Calculated properties

amorphous Si3N4 bearing 4.3 NH2 groups and 4.3 NH groups per square nanometer, C atom (bonded to H, O and C, and to N of the surface) of intact adsorbed MeCHO, coverage 0.86 per nm² / r2SCAN ΔSCF on r2SCAN+rVV10 geometries (remark: not checked against measurements; one small patch, and a learned potential made the glass; the surface is metastable, as it has a lower form; at best metastable, as a reacted form is lower) / core-level C 1s binding-energy shift (relative to C bonded to H, O and C in gaseous MeCHO) -2.97 eV / initial-state part of the C 1s shift (relative to C bonded to H, O and C in gaseous MeCHO) -0.73 eV / final-state (screening) part of the C 1s shift (relative to C bonded to H, O and C in gaseous MeCHO) -2.24 eV
clean Mo(110) surface, 1-octanethiol adsorbed, 1.54 nm² cell / RPBE//r2SCAN+rVV10 (remark: not checked against measurements) / molecular adsorption energy (negative if bound) -0.38 eV